DFT results

aqueous species AgI2⁻, linear, spin multiplicity 1 by B3LYP-D4/C-PCM with no outer waters → bond length from Ag to I 2.679 Å